First-principles data

| formula | case | theory | remark | Ni-C bond length in the transition state (breaking bond) [angstrom] | transition-state imaginary-mode wavenumber with immobile slab atoms, sign dropped [1/cm] | net Bader charge on the adsorbate in the activated complex [e] | zero-point energy correction to the forward activation energy [eV] |
|---|---|---|---|---|---|---|---|
| reaction Ni(CH2CHCH2)(Cp)* → Ni(CH2CHCH2)* + (Cp)* on Si-terminated NiSi2(111) precovered with 5.2 I per nm² | cell cross-section 1.15 nm^2 | rev-vdW-DF2 | DFT didn't follow the whole path | 2.00 | 67 | -0.41 | -0.05 |